Computed values

Ba3Zr2MoO9 (C2/m), (100) facet, a half layer of O termination above BaZrO; r²SCAN+U; filled surface-state position with respect to the VB maximum 0.40 eV; isotropic part of the surface stress tensor (positive for tension) -0.2 N/m
SrHfV2O8 (C2/m), (101) surface, ending in 2 O over 2 O and V; DFT-r2SCAN; filled surface-state position with respect to the VB maximum 0.37 eV; isotropic part of the surface stress tensor (positive for tension) 1.3 N/m